Computed values

r²SCAN gives Mn2LaGe2 (space group I4/mmm, no. 139) a La 5d projected DOS at the Fermi level (states/eV per La atom) of 0.62, a La 4f projected DOS at the Fermi level (states/eV per La atom) of 0.065, a Mn 3d projected DOS at the Fermi level (states/eV per Mn atom) of 0.41, a Ge 4s projected DOS at the Fermi level (states/eV per Ge atom) of 0.027 and a Ge 4p projected DOS at the Fermi level (states/eV per Ge atom) of 0.18. r²SCAN gives ZnPd8La3 (space group R3m, no. 160) a La 5d projected DOS at the Fermi level (states/eV per La atom) of 0.48, a La 4f projected DOS at the Fermi level (states/eV per La atom) of 0.051, a Pd 4d projected DOS at the Fermi level (states/eV per Pd atom) of 0.16 and a Zn 3d projected DOS at the Fermi level (states/eV per Zn atom) of 0.003. r²SCAN gives Sc2ZrAu3 (space group P2/m) a Sc 3d projected DOS at the Fermi level (states/eV per Sc atom) of 0.85, a Zr 4d projected DOS at the Fermi level (states/eV per Zr atom) of 1.34 and an Au 5d projected DOS at the Fermi level (states/eV per Au atom) of 0.10. r²SCAN gives Cu4Mg2Sr3 (space group C2/m, no. 12) a Sr 4d projected DOS at the Fermi level (states/eV per Sr atom) of 0.65 and a Cu 3d projected DOS at the Fermi level (states/eV per Cu atom) of 0.057.